When gaseous GeMe(NMe2)⁻ (doublet, anion of: (dimethylamido)(methyl)germanium) is calculated with ωB97X-D3(BJ), the Ge–C interatomic distance (central atom to ligand) is 2.044 Å, the distance between Ge and N is 1.948 Å and the ∠C–Ge–N is 96 deg. When gaseous GeEt2⁺ (doublet, cation of: diethylgermanium) is calculated with ωB97X-D3(BJ), the Ge–C interatomic distance (central atom to ligand) is 1.944 Å and the carbon–germanium–carbon angle is 119 deg.